A Ga atom (with a share of the trapped electrons; neighbours O at 1.86, 1.97 and 1.98 Å; nearest metal Ga at 2.51 Å; 1.26 Å from the defect) at an O vacancy (charge 0; the missing O was bonded to 3 Ga; nearest metals Ga at 1.3 Å, Ga at 1.4 Å, Ga at 3.0 Å, Ga at 3.2 Å and Ga at 3.5 Å) in amorphous Ga-Zn-O with Ga:Zn = 5:1 was studied in r2SCAN (remark: not checked against measurements; a learned potential made the glass; includes a lasting rearrangement of the glass; with the core hole its sign may differ), where its initial-state ΔBE(Ga 1s) vs. the Ga mean in the defect-free film equals 0.19 eV and its initial-state Ga 1s core-level shift (CLS) from the same atom's binding energy in the pristine structure equals -0.03 eV.

Within r2SCAN, a Ga atom (bonded to 5 O; 3.13 Å from the defect) at an O vacancy holding two H (charge +2; as one H on metal and a hydroxyl; the missing O was bonded to 1 In and 2 Ga; nearest metals Ga at 1.8 Å, Ga at 1.9 Å, In at 2.3 Å, Ga at 3.1 Å and Ga at 3.3 Å) in amorphous In-Ga-O with In:Ga = 1:5 (remark: not checked against measurements; a learned potential made the glass; without the cell's charged background, about 0.2 eV higher per unit of positive charge; with the core hole its sign may differ) is found to have an initial-state ΔBE(Ga 1s) vs. the Ga mean in the defect-free film of 0.26 eV and an initial-state Ga 1s core-level shift (CLS) from the same atom's binding energy in the pristine structure of 0.05 eV.